Computed values

When orthorhombic Ca9Ag2Al7 [Pmmm, No. 47] is calculated with DFT (r2SCAN), the theoretical density is 2.30 g/cm^3, the cohesive energy E_c is 2.93 eV per atom and the DOS at E_F is 0.574 per eV per atom.

When trigonal Rb3Pd2PtF9 [P-3m1, No. 164] is calculated with DFT (r2SCAN), the theoretical density is 5.73 g/cm^3, the formation energy with respect to competing phases is 110 meV per atom and the cohesive energy E_c is 3.64 eV per atom.

We ran r²SCAN+rVV10 on monoclinic Cu3PSeS3 [P21, No. 4] and found that its theoretical density is 4.66 g/cm^3, its formation energy with respect to competing phases is 1 meV per atom and its cohesive energy E_c is 3.81 eV per atom.

When MnPoBr6 [R-3] is calculated with r²SCAN+U+rVV10, the theoretical density is 4.57 g/cm^3 and the formation energy with respect to competing phases is 65 meV per atom.